DFT results

Calculations on Si₃CSn₂ (I4̄m2) with PBEsol yield an atomic volume of 20.1 Å³/atom.